Calculated properties

Within optB88-vdW//r²SCAN+rVV10, the reaction AlEt3 → AlEt2* + Et* (AlEt3 = triethylaluminium) at a full inhibitor layer of butanethiol (bound by BuSH → C4H9S* + ½ H2; 6.1 per nm²) on clean Cu(111) (A = 1.48 nm² per cell) (remark: not checked against measurements; a higher saddle may lie on the way; a surface atom is drawn up, over an unknown barrier; an inhibitor lifts off the surface, over an unknown barrier; includes a rearrangement of the surface; the inhibitors move aside, over an unknown barrier; the top may be a constrained point on the way into the layer) is found to have a transition-state level, with the zero of energy at the separated reactants of 1.46 eV and an increase in TS energy caused by the inhibitor, relative to the uninhibited surface, each at its best site of 2.38 eV.
Within HSE06-D3(BJ)//r²SCAN+rVV10, the reaction O-H* + MoO2Cl2 → O-MoO2Cl* + HCl at a full inhibitor layer of acetylacetone (enol) (bound by Hacac + OH* → C5H7O2* + H2O; 2.8 per nm²), less one molecule per cell, on w-CoO(0001) with a bridging OH density of 5.7 × 10¹⁴ cm⁻² (Co native oxide model) (A = 1.40 nm² per cell) (remark: not checked against measurements; from a constrained structure, not a true saddle; other bonds change too; the true top may be higher) is found to have a transition-state level, with the zero of energy at the separated reactants of -2.21 eV and an increase in TS energy caused by the inhibitor, relative to the uninhibited surface, each at its best site of -0.68 eV.
The reaction C11H19O2* + H2 → Hthd + H* at a full inhibitor layer of 2,2,6,6-tetramethyl-3,5-heptanedione (enol) (bound by Hthd + OH* → C11H19O2* + H2O; 1.8 per nm²) on amorphous Al$_{2}$O$_{3}$ with 7.2×10¹⁴ OH/cm² (A = 1.11 nm² per cell) was studied in rev-vdW-DF2//r²SCAN+rVV10 (remark: r2SCAN+rVV10 missed its lab check on layers' densities and losses; one patch of a glass that a learned potential made; the slab has a lower form), where its reaction energy from the separated reactants to the adsorbed products equals 1.79 eV, its ΔE$_{r}$ for non-interacting reactants going to non-interacting products equals 2.27 eV and its by-product desorption energy equals 0.47 eV.
The reaction [C4H12NSi]* + RuCpEt(CO)2 → [C4H12NSi]Ru(C5H5)Et(CO)* + CO (RuCpEt(CO)2 = dicarbonyl(cyclopentadienyl)(ethyl)ruthenium) at a full inhibitor layer of bis(dimethylamino)dimethylsilane (bound by SiMe2(NMe2)2 + H* → SiC4H12N* + C2H7N; 2.1 per nm²), less one molecule per cell, on amorphous SiO$_{2}$ with 4.1×10¹⁴ OH/cm² (10 Pa gas pressure, 1.45 nm² cell) was studied in transition-state theory on HSE06-D3(BJ)//r²SCAN+rVV10 (remark: not checked against measurements; an unconfirmed saddle; one patch of a glass that a learned potential made; the reference layer relaxed to a lower form; the slab has a lower form; with estimated vibrations), where its log₁₀ of the net reaction rate per surface site (s⁻¹) at 150 °C, side reactions ignored equals -23.2, its log₁₀ of the net reaction rate per surface site (s⁻¹) at 250 °C, side reactions ignored equals -19.0 and its log₁₀ of the net reaction rate per surface site (s⁻¹) at 350 °C, side reactions ignored equals -16.1.
Within transition-state theory on r²SCAN+rVV10, the reaction Hf(MeCp)2Me(OMe) → Hf(MeCp)2(OMe)* + Me* (Hf(MeCp)2Me(OMe) = methoxo(methyl)bis(methylcyclopentadienyl)hafnium) at a full inhibitor layer of aniline (bound by aniline → C6H6N* + ½ H2; 2.7 per nm²) on clean W(110) (10 Pa gas pressure, 1.48 nm² cell) (remark: not checked against measurements; from a constrained structure, not a true saddle; its electronic state is in doubt; with estimated vibrations) is found to have a log₁₀ of the Arrhenius prefactor for the surface reaction starting from the adsorbed state, in s⁻¹, at 250 °C of 9.7 and a log10 of the first-order rate constant for reaction of the adsorbed species, in s⁻¹, at 250 °C of -20.8.
Bis(cyclopentadienyl)ruthenium adsorbed on Si(100)-2×1 fully covered by H–Si–Si–NH$_{2}$ dimers with the same orientation along the row (A = 1.18 nm² per cell) was studied in r²SCAN+rVV10, where its d(Ru_ads–H_surf), shortest equals 2.75 Å.
Within optB88-vdW//r²SCAN+rVV10, the reaction MoO2Cl2 → MoO2Cl* + Cl* (opening one of the surface's Si-Ge bonds) on Si0.5Ge0.5(100)-(2×1), with one H on each dimer atom (1.22 nm² cell) (remark: r2SCAN+rVV10 missed its lab check on barriers; one random arrangement of the alloy) is found to have an activation energy E$_{a}$ referenced to the adsorbed state of 1.43 eV and a transition-state level, with the zero of energy at the separated reactants of 0.90 eV.
Within HSE06-D3(BJ)//r²SCAN+rVV10, the reaction O-H* + Hf(NMe2)4 → O-Hf(NMe2)3* + HNMe2 (Hf(NMe2)4 = tetrakis(dimethylamido)hafnium) at a full inhibitor layer of pinacolborane (bound by HBpin + H* → BC6H12O2* + H2; 3.3 per nm²) on amorphous HfO$_{2}$ with 6.7×10¹⁴ OH/cm² (A = 1.19 nm² per cell) (remark: not checked against measurements; from a constrained structure, not a true saddle; one patch of a glass that a learned potential made) is found to have a transition-state level, with the zero of energy at the separated reactants of 6.13 eV, an activation energy E$_{a}$ referenced to the adsorbed state of 6.82 eV and an increase in TS energy caused by the inhibitor, relative to the uninhibited surface, each at its best site of 8.19 eV.
The reaction C5H4N* + H2 → pyridine + H* at a full inhibitor layer of pyridine (bound by pyridine → C5H4N* + ½ H2; 4.2 per nm²) on clean Pt(111) (A = 1.67 nm² per cell) was studied in optB88-vdW//r²SCAN+rVV10 (remark: r2SCAN+rVV10 missed its lab check on layers' densities and losses), where its by-product desorption energy equals 1.04 eV.
MoCl5 adsorbed on a full inhibitor layer of benzoic acid (bound by PhCOOH → C7H5O2* + ½ H2; 2.0 per nm²) on clean Mo(110) (A = 1.54 nm² per cell) was studied in r²SCAN+rVV10 (remark: not checked against measurements), where its molecular adsorption energy (negative if bound) equals -2.46 eV.
Within transition-state theory on r²SCAN+rVV10, H2 adsorbed on amorphous Ta$_{2}$O$_{5}$ (4.7 OH·nm⁻²) following chemisorption of Mo(cht)(CO)$_{3}$ as Mo(cht)(CO)$_{2}$* + CO (10 Pa gas pressure, 1.27 nm² cell) (remark: not checked against measurements; one patch of a glass that a learned potential made; the slab has a lower form) is found to have a log10 of the equilibrium fractional coverage by the intact molecule at 250 °C, ignoring reactions of -8.4.
Within transition-state theory on ωB97M-V//r²SCAN+rVV10, bis(ethylbenzene)molybdenum adsorbed on β-Si3N4(0001) with 6.0 OH and 6.0 NH per nm² (1.50 nm² cell) (remark: not checked against measurements; the slab has a lower form) is found to have an Arrhenius E$_{des}$ for intact molecular desorption at 250 °C of 0.91 eV, a decadic logarithm of the molecular desorption rate constant in s⁻¹ at 150 °C of 7.3, a decadic logarithm of the molecular desorption rate constant in s⁻¹ at 250 °C of 9.4, a decadic logarithm of the molecular desorption rate constant in s⁻¹ at 350 °C of 10.8 and a decadic logarithm of the molecular desorption rate constant in s⁻¹ at 450 °C of 11.8.
Within transition-state theory on optB88-vdW//r²SCAN+rVV10, bis(cyclopentadienyl)dimethylhafnium adsorbed on a full inhibitor layer of (dimethylamino)trimethylsilane (bound by SiMe3(NMe2) → SiC5H14N* + ½ H2; 1.9 per nm²), less one molecule per cell, on clean Ru(0001) (A = 1.57 nm² per cell) (remark: not checked against measurements; the inhibitors move aside, over an unknown barrier; with estimated vibrations) is found to have an Arrhenius E$_{des}$ for intact molecular desorption at 250 °C of 1.27 eV, a decadic logarithm of the molecular desorption rate constant in s⁻¹ at 150 °C of 5.2, a decadic logarithm of the molecular desorption rate constant in s⁻¹ at 250 °C of 8.1 and a decadic logarithm of the molecular desorption rate constant in s⁻¹ at 350 °C of 10.1.
The reaction MoCl5 → MoCl4* + Cl* at a full inhibitor layer of aniline (bound by aniline + OH* → C6H6N* + H2O; 3.3 per nm²) on hydroxylated hexagonal La2O3(0001), with 10.0 OH per nm² (1.20 nm² cell, gas at 10 Pa) was studied in transition-state theory on rev-vdW-DF2//r²SCAN+rVV10 (remark: not checked against measurements; a higher saddle may lie on the way; a surface atom is drawn up, over an unknown barrier; an unconfirmed saddle; other bonds change too; the adsorbed precursor is ionized, so this holds only at about one per cell; the inhibitors move aside, over an unknown barrier; the product can fall back, so it assumes a further step that takes 1 s; the slab has a lower form; the surface has many forms, and lower ones may exist; with estimated vibrations), where its log₁₀ of the net reaction rate per surface site (s⁻¹) at 250 °C, side reactions ignored equals -9.8, its log₁₀ of the net reaction rate per surface site (s⁻¹) at 400 °C, side reactions ignored equals -10.7 and its log₁₀ of the net reaction rate per surface site (s⁻¹) at 550 °C, side reactions ignored equals -11.2.
The reaction MoO2Cl2 → MoO2Cl2* (between the inhibitors) at a full inhibitor layer of butanethiol (bound by BuSH → C4H9S* + ½ H2; 6.5 per nm²), less one molecule per cell, on bare (110) face of NiAl (A = 0.92 nm² per cell) was studied in r²SCAN+rVV10 (remark: not checked against measurements; the reference layer relaxed to a lower form), where its reaction energy from the separated reactants to the adsorbed products equals -2.64 eV.
The reaction C2H5S* → C2H4 + S* + H* at a full inhibitor layer of diethyl sulfide (bound by Et2S → C2H5S* + C2H5*; 2.2 per nm²) on bare TiN(100) (1.78 nm² cell) was studied in transition-state theory on optB88-vdW//r²SCAN+rVV10 (remark: r2SCAN+rVV10 missed its lab check on layers' densities and losses; with estimated vibrations), where its E$_{a}$(forward, 250 °C) in the Arrhenius rate law equals 1.85 eV, its base-10 logarithm of the forward rate constant in s⁻¹ at 250 °C equals -4.3, its log k$_{b}$ (base 10, backward reaction, s⁻¹) at 250 °C equals 8.7, its Arrhenius activation energy for product desorption into the gas phase at 250 °C equals 0.40 eV and its common logarithm of k$_{des}$ in s⁻¹ for the volatile product at 250 °C equals 11.7.
Within transition-state theory on r²SCAN+rVV10, the reaction C2H5O* + H2O → EtOH + OH* at a full inhibitor layer of ethanol (bound by EtOH + OH* → C2H5O* + H2O; 3.4 per nm²) on amorphous MoO3 with 4.1 OH per nm² (a model of molybdenum's native oxide) (1.46 nm² cell, gas at 10 Pa) (remark: this method missed its lab check on layers' densities and losses; one patch of a glass that a learned potential made) is found to have an Arrhenius E$_{a}$ of the reaction from the adsorbed state at 250 °C of 0.66 eV, a log₁₀ of the Arrhenius prefactor for the surface reaction starting from the adsorbed state, in s⁻¹, at 250 °C of 12.1, a log10 of the first-order rate constant for reaction of the adsorbed species, in s⁻¹, at 250 °C of 5.8 and a log10 of the reaction probability at 250 °C of -6.7.
Within transition-state theory on r²SCAN+rVV10, the reaction Mo(NMe2)3* + H2 → MoH(NMe2)2* + HNMe2 (with further changes of bonds) on hydroxylated monoclinic ZrO2(-111), with 4.5 bridging OH per nm², carrying the product of O-H* + Mo(NMe2)4 → O-Mo(NMe2)3* + HNMe2 (10 Pa gas pressure, 1.33 nm² cell) (remark: not checked against measurements; a barrierless path may exist; a structure isn't fully relaxed; the precursor's own reaction is doubtful) is found to have a log k$_{b}$ (base 10, backward reaction, s⁻¹) at 250 °C of 7.7.
H2 adsorbed on N-MoO$_{2}$Br* on AlN(0001) (surface Al terminated by 75% NH$_{2}$ and 25% NH$_{3}$), formed by reaction of MoO$_{2}$Br$_{2}$ with N-H* and elimination of HBr (A = 1.00 nm² per cell) was studied in ωB97M-V//r²SCAN+rVV10 (remark: not checked against measurements; the polar slab has an unscreened field; the precursor's own reaction is doubtful), where its molecular adsorption energy (negative if bound) equals -0.09 eV.
The reaction RuCp2 → Ru(C5H5)* + C5H5* (RuCp2 = bis(cyclopentadienyl)ruthenium) on OH-terminated disordered RuO$_{2}$ layer on Ru(0001) at 3.8 OH/nm², modelling native ruthenium oxide (10 Pa gas pressure, 1.57 nm² cell) was studied in transition-state theory on r²SCAN+rVV10 (remark: this method missed its lab check on sticking probabilities; a lower path may exist; a structure isn't fully relaxed; one patch of a glass that a learned potential made; the saddle may be that of another motion), where its Arrhenius E$_{a}$ of the reaction from the adsorbed state at 250 °C equals 1.53 eV, its log₁₀ of the Arrhenius prefactor for the surface reaction starting from the adsorbed state, in s⁻¹, at 250 °C equals 13.7, its log10 of the first-order rate constant for reaction of the adsorbed species, in s⁻¹, at 250 °C equals -1.0, its log k$_{b}$ (base 10, backward reaction, s⁻¹) at 250 °C equals 2.7 and its log10 of the forward turnover frequency in s⁻¹ at 250 °C, neglecting the reverse reaction equals -3.9.